First-principles data

Calculations on monoclinic Ga₂Y₃N₅ in C2/m with GGA-PBEsol yield a calculated minimum direct band gap of 1.726 eV.
Calculations on orthorhombic Sc₂NaAgTe₄ in Ima2 with r²SCAN yield a calculated minimum direct band gap of 0.950 eV.
Calculations on MgCd3SeTe3 in P3m1 with HSEsol yield a calculated minimum direct band gap of 1.288 eV and a median ħω of optical transitions of 5.228 eV.
Calculations on orthorhombic CuHg₂InS₄ in Pmn2₁ with HSE yield a calculated minimum direct band gap of 0.775 eV.
With PBEsol+D3, we obtain for orthorhombic carbon dioxide in C222₁ a calculated minimum direct band gap of 6.952 eV.
With optB88-vdW, we obtain for trigonal In₃Ga₃P₅As in P3m1 (under uniaxial strain of -2% in the [11̄00] direction) a calculated minimum direct band gap of 0.493 eV.
Calculations on trigonal zinc oxide in P3m1 (under uniaxial strain of +2.4% in the [112̄0] direction, other dimensions fixed) with DD-RSH-CAM yield a calculated minimum direct band gap of 3.107 eV and a median ħω of optical transitions of 10.98 eV. Measurements on unstrained ZnO (P63mc) find a band gap of 3.2 eV (bulk).
With PBEsol+D3(BJ), we obtain for monoclinic Ba₂Ag₂S₂Se in C2/m a calculated minimum direct band gap of 1.072 eV.
With B1WC, we obtain for GaBN2 in P-4m2 a calculated minimum direct band gap of 4.824 eV.
With CAM-B3LYP, we obtain for triclinic C₂H₄FNS in P1̄ (at p = 2 GPa) a calculated minimum direct band gap of 7.282 eV.
With SCC-DFTB+LJ (tight binding), we obtain for monoclinic C₁₈H₁₆S₂ in P2₁/c (at p = 3 GPa) a calculated minimum direct band gap of 2.525 eV.
Calculations on Ga4Al3In3P4Sb6 in Cm (at 1.5 GPa) with HSE yield a calculated minimum direct band gap of 0.710 eV.